| Crystal | Method | Remark | Distance to the nearest S atom (at its lowest site) [Å] | Height above the clean surface's outermost atom (at its lowest site) [Å] | Bader charge (at its lowest site) [e] | Magnitude of its Hirshfeld spin moment (at its lowest site) [μB] |
|---|---|---|---|---|---|---|
| isolated Na adatom on single-layer MoS2 | r2SCAN+rVV10 | may depend on the cell and k-mesh | 2.74 | 2.01 | 0.90 | 0.00 |